[DFT (r2SCAN)] AuOScSe [Cmme]: ρ_calc = 8.156 g cm⁻³, average nearest-neighbor distance ⟨dNN⟩ = 2.343 Å, a-axis length = 5.361 Å, b-axis lattice constant = 5.379 Å, lattice parameter c = 9.516 Å, average distance from the Sc site to its 4 nearest neighbors = 2.127 Å
[r2SCAN+SOC] AgAl₅ [P3̄m1]: V/N = 16.1 Å3/atom
[DFT (PBEsol)] CGe₆Si [R3m], -1% uniaxial strain along [0001]: density of electronic states g(E) within roughly 0.2 eV on either side of the Fermi level = 0.081 states/eV per atom, E(ε) − E(0) = 1.097 meV atom⁻¹, uniaxial stress (tension positive) = -1.788 GPa
[hybrid DFT (HSE06)] B₂Ir₃Sc [P6/mmm]: V/N = 12.7 Å3/atom